DFT results

Formula; Space group; System; Functional; Theoretical smallest direct gap [eV]
Cd3Se2Te; Cmc21; -2.4% uniaxial strain along [100]; HSE06@PBE; 1.379